Task: estimate the r2SCAN+rVV10 result for CrMo2Se2S4 (space group R3m, no. 160) (at 300 K).
Answer: cubic forces at classical thermal displacements percent of harmonic 12, four phonon percent of heat carrying phonons scattering 3 and tunnelling percent of conductivity 0.00